Compound & Case & Functional & Remark & Harmonic vibrational frequency of the band's lowest mode [1/cm] & Highest harmonic normal-mode frequency within the band [1/cm] \\
\hline
α-cristobalite SiO₂(101) surface with 4.9 single silanol groups per nm² & band of the scissor of CH2 bonded to C and N (mixed with the antisymmetric deformation of CH3 bonded to C; 2 modes per cell) at the reacting site after the step O-SiMe3* + SiH2(NEt2)2 → O-SiH2(NEt2)* + SiMe3(NEt2) (earlier: SiMe3(NMe2) binds at O-H and loses NMe2 as HNMe2), A_cell = 1.6 nm² & r²SCAN+rVV10 & such values missed their lab check in r2SCAN+rVV10; the product may have lower forms & 1469 & 1499 \\